First-principles data

C49 TiSi2 (Cmcm), +2% biaxial strain in the (100) plane by DFT (r2SCAN) (remark: without LO-TO splitting) => highest zone-center phonon 457 cm⁻¹
Co4FeNi3 (Im-3m) by MEAM (force field) (remark: without LO-TO splitting) => highest zone-center phonon 329 cm⁻¹
WIr7 (No. 225) by hybrid DFT (HSE06) (remark: without LO-TO splitting) => highest zone-center phonon 203 cm⁻¹
AuO (No. 88) by DFT (r2SCAN) (remark: without LO-TO splitting) => highest zone-center phonon 636 cm⁻¹